compound & case & functional & remark & gallium-71 quadrupolar coupling C_Q [MHz] & electric-field-gradient (EFG) asymmetry η \\
\hline
a-InGaZnO4 cooled at a rate of 270 × 10¹² K/s & Ga atom (bonded to 4 O at 1.80 to 1.92 Å), defect-free, melt-quenched sample 5 & r2SCAN & such values missed their lab check; a learned potential made the glass; the sign means little, as η is near 1 & -15.8 & 0.98 \\